First-principles data

| Formula | Symmetry | Functional | Largest site-resolved magnetic moment [μ_B] | net magnetization [T] | Energetic preference for ferromagnetism over the lowest-lying alternative ordering [meV per magnetic atom] |
|---|---|---|---|---|---|
| Ni15O32Si8V | Cm | r2SCAN+U | 2.20 | 0.00 | -12 |